Computed values

[HSE06] tetragonal Ce-Cu-Pb compound CeCu2Pb2 (#139) (remark: doubtful: the cells may be in different spin or electronic states, so their differences needn't come from the stated change): electronic density of states near the Fermi level (within about 0.2 eV) = 0.258 states/eV per atom
[r²SCAN+D3(BJ)] monoclinic GaTe (C2/m): CBM effective mass = 0.24 m0